DFT results

Ca₂ZnH₃O₃F₃ (Cm, #8) was studied in SevenNet-0+D3(BJ) (machine-learned potential) (remark: doubtful: the cell and its end members may not have kept one structure), where its excess enthalpy over a mechanical mixture of R3m CaHOF and R3m ZnHOF equals -0.774 meV/atom.